formula	space group	functional	largest static d for like polarisations [pm/V]	powder-averaged static d [pm/V]
Bi1 Br1 Te1	P3m1, No. 156	r2SCAN, static, by perturbation theory	36.73	28.60
C1 Cs1 K1 O3	P63/mmc, No. 194	the static χ⁽²⁾, static, by perturbation theory	0.00	0.00